{"formula": "amorphous Al2O3/amorphous SiO2 heterostructure", "case": "O atom (bonded to 3 Al at 1.74 to 1.95 Å; 2.7 Å from the defect's centre; 3.2 Å into the amorphous Al2O3 from the interface) at an O vacancy with added 2 H (charge 0; 0.8 Å into the amorphous Al2O3 from the interface) in a stack", "xc": "PBEsol ΔSCF on HSE06 geometries", "remark": "atoms' shifts narrowly missed their lab check; one small model of the interface", "O 1s CLS vs. mean BE inside defect-free a-Al2O3 [eV]": 0.16, "initial-state part of ΔEB(O 1s) w.r.t. the mean EB of interior sites in amorphous Al2O3 with the defect absent [eV]": 0.29, "final-state contribution to the O 1s core-level shift relative to the mean line inside defect-free amorphous Al2O3 [eV]": -0.13}
{"formula": "trivalent Ge center back-bonded to two Ge atoms and one O atom near the Ge(001)/HfO2 interface", "case": "0.4 Å into the Ge from interface 2, the lower (001) face of Ge against HfO2, total charge 0, reaction: Ge-H → bare Ge + H in a nearby bond", "xc": "HSE06 + transition-state theory with a kT/h prefactor", "remark": "one path at one site in one model; more than one step, with one saddle converged; not checked against measurements", "order of magnitude, log10(k/s⁻¹), of the forward rate with zero-point vibrational energy correction at 125 °C": -6.8, "order of magnitude, log10(k/s⁻¹), of the forward rate with zero-point vibrational energy correction at 400 °C": 1.5, "log10 of the reverse-reaction rate per second with zero-point vibrational energy correction, 125 °C": 8.3, "log10 of the reverse-reaction rate per second with zero-point vibrational energy correction, 400 °C": 10.4}
{"formula": "wurtzite AlN with Zn on 16.7% of the cation sites and Hf on 16.7% of the cation sites", "case": "(0001) film at -3% biaxial strain, one quasi-random Al32Zn8Hf8N48 cell, lowest unconstrained path found for polarization reversal in 48 formula units", "xc": "PBEsol", "remark": "not checked against measurements", "energy barrier for polarization reversal [meV per formula unit]": 68.6}
{"formula": "(0001)-oriented wurtzite Ga0.67Sc0.33N between short-circuited rhodium-terminated RhAl(001) electrodes", "case": "8 cation planes thick, ordered alloy with zigzag chains of the rarer cation, CsCl-type RhAl strained to fit the film, abrupt single-domain model", "xc": "PBEsol on r²SCAN+rVV10 geometries", "remark": "the same calculation in r2SCAN+rVV10 missed its lab check; includes any change in the interface's bonding", "Φn(P away from electrode) − Φn(P toward electrode) [eV]": 0.46}
{"formula": "loss of one H atom from adsorbed CH3CCHC to the surface, forming CH2CCHC* and H*, on Al-terminated Ni2Al3(10-11)", "xc": "RPBE//rev-vdW-DF2", "forward activation barrier from the adsorbed reactant [eV]": 1.27}
{"formula": "amorphous-phase GeSe2", "case": "reaction Ge-Se + HBr → Ge-Br + H-Se of one molecule with one Ge-Se bond, at one 2.51 Å bond picked as typical, with the attacked Ge bonded to 3 Se and 1 Ge, and the leaving Se to 3 Ge at angles of 105° and 111° to the bond, before the molecule comes", "xc": "r²SCAN+rVV10", "remark": "a learned potential made the glass", "atoms-in-molecules (AIM) charge on the Ge undergoing attack [e]": 0.73, "atoms-in-molecules (AIM) net charge of the leaving selenium [e]": -0.54}
{"formula": "aqueous-phase Zn–O bond scission by H3PO4 in the Zn(OH)(H2O)2–OZn(OH)(H2O)2 cluster model of In-, Ga-, Zn- or Sn-based oxides (IGZO, ITO, etc.)", "case": "3 further explicit waters, etchant at 1 mol/L, a path on which the metal first binds the new group", "xc": "r²SCAN-D4/SMD//B3LYP-D4", "remark": "this method missed its lab check; includes the metal's uptake of water; the metal may hold too few waters; forms with a further bridge, which can be much lower, were left out", "ΔG(separated reactants → reactant complex) at 25 °C [kJ/mol]": -76.1}
{"formula": "beta-Si3N4", "case": "Ti–vacancy complex (Ti_{Si}–V_{N}), on the N site with 3 Si neighbours at a mean 1.73 Å, net spin 1 μB at charge 0 and 0 μB at charge -1", "xc": "DD-r²SCAN", "remark": "such values missed their lab check", "energy released on relaxing charge state 0 from the equilibrium geometry of charge state -1 to its own [eV]": 0.90, "HR factor, q = 0, starting at the q = -1 geometry": 18, "effective vibrational energy ħΩ of the charge 0 state along the 0/-1 configuration coordinate [meV]": 42, "energy released on relaxing charge state -1 from the equilibrium geometry of charge state 0 to its own [eV]": 0.97, "HR factor, q = -1, starting at the q = 0 geometry": 18, "effective vibrational energy ħΩ of the charge -1 state along the 0/-1 configuration coordinate [meV]": 48}
{"formula": "glassy SiO_x at x = 1.5 (Si44O66 structural model)", "case": "one NH3 molecule", "xc": "transition-state theory on PBE0-D3(BJ) on r²SCAN+rVV10 geometries", "remark": "not checked against measurements; the glass is a bond-switching model; may hold only below about 10^3 Pa; for the intact gas, which may also react with the glass; uncertain by an order of magnitude or more; a real film may be far more permeable; in some cells a lower path may be missing, or the gas only turns or shifts at the saddle, or one of the path's saddles is unconfirmed, so the barrier may be too low", "log10 of the permeability coefficient in mol/(m·s·Pa) at infinite dilution and 25 °C, median over 5 simulation cells": -30.1}
{"formula": "a-In–Ga–Zn–O with cation ratio In:Ga:Zn = 3:1:1", "case": "O atom (bonded to 1 In and 2 Ga; to 2 In and 2 Ga without the defect; 3.76 Å from the defect) at interstitial H (charge -1; as a hydroxyl; nearest metals Ga at 2.5 Å, In at 2.6 Å, In at 2.6 Å, Ga at 2.6 Å and In at 3.1 Å)", "xc": "HSE06 on r²SCAN geometries", "remark": "such values missed their lab check; a learned potential made the glass; metals trap two of the electrons, and in HSE06 such forms are almost never as stable as charge +1", "C_Q(¹⁷O) [MHz]": 5.41}
{"formula": "cubic rocksalt (B1) ZnO with lithium and yttrium substituting 8.33% and 8.33% of the cations, respectively", "case": "stress-free, one quasi-random Zn40Li4Y4O48 cell", "xc": "r²SCAN+rVV10", "effective coordination number around Zn": 5.8, "mean bond length around Zn [Å]": 2.131, "effective coordination number around Y": 5.9, "mean bond length around Y [Å]": 2.226, "effective coordination number around Li": 5.2, "mean bond length around Li [Å]": 2.155}
{"formula": "Cl loss from SiCl4* to form SiCl3* and Cl* on the Si-terminated (112) facet of tetragonal-phase WSi2 already carrying 14.5 Si adatoms per nm²", "case": "1.24 nm² cell", "xc": "optB88-vdW//rev-vdW-DF2", "remark": "the same calculation in rev-vdW-DF2 missed its lab check on clean surfaces' barriers; the search may have missed a lower arrangement of the layer; the saddle is mainly another motion than the bond's breaking", "transition-state level on the energy profile, with the gas-phase reactant as zero [eV]": -0.09}
{"formula": "pristine AlAs(110)", "case": "reaction Te (adatom) + As (top layer) → Te (top layer) + As (adatom) (incorporation of an adatom), 1.36 nm² cell", "xc": "r²SCAN+rVV10", "change in the cell's outward dipole (with Te in the top layer, and the As atom that it displaced as an adatom nearby, from the slab with Te as an adatom) [e Å]": -0.07}
{"formula": "Σ11 (113)[1-10] symmetric tilt grain boundary in fluorite NiSi2", "case": "pulled along its normal at 0 K with the lateral lattice held, 42-site bicrystal 3.8 Å across at its narrowest with boundaries 12 Å apart, 450 eV cutoff", "xc": "PBEsol", "remark": "not checked against measurements; a rearranged structure's, as it gave way in part first, so it may depend much on the loading steps; usually a few % past an instability", "ideal strength in tension, taken as the highest normal stress [GPa]": 20.2}
{"formula": "β-Ga2O3", "case": "Au at the Ga position, on the Ga site with 6 O neighbours at a mean 2.00 Å, net spin 1 μB at charge +1 and 0 μB at charge 0", "xc": "DD-r²SCAN", "remark": "the host also self-traps holes; such values missed their lab check", "emission linewidth at 0 K for hole capture by the 0 charge state [eV]": 0.51}
{"formula": "the intermediate in the aqueous cleavage of the Zn-O bond of Zn(OH)(H2O)2-OGa(OH)2(H2O) (a cluster model of an oxide of In, Ga, Zn or Sn, such as IGZO or ITO) by HF with H3O⁺", "case": "3 further explicit waters, etchant at 1 mol/L, its parts already together, a path on which the metal first binds the new group; at this point: with the bond whole and a new group other than water on the metal", "xc": "ωB97M-V/SMD//B3LYP-D4", "Wiberg bond order between the central Zn and the leaving O": 0.12}